Computed values

[r2SCAN+rVV10] α-cristobalite SiO2(101) surface with 4.9 single silanol groups per nm², Cl atom (bonded to W; one of 2 alike) of intact adsorbed WO2Cl2, 0.61 nm⁻² coverage: bond length Cl-W = 2.26 Å, height above the adsorbate-free surface's top heavy atom = 1.1 Å
[r2SCAN+rVV10] pristine Mo(110), Cl atom (bonded to W) of intact adsorbed WOCl4, 0.89 nm⁻² coverage (remark: partly dissociated, with a bond stretched by over 18%; at best metastable, as a reacted form is lower): bond length Cl-W = 2.35 Å, height above the adsorbate-free surface's top heavy atom = 4.3 Å